| Compound | Symmetry | Theory | High-frequency relative permittivity | Index of refraction | Double refraction | sub-bandgap reflectance | Optical polarizability [Å³ per formula unit] |
|---|---|---|---|---|---|---|---|
| MoLuO4 | C2/c, No. 15 | HSE | 4.78 | 2.19 | 0.172 | 0.139 | 9.38 |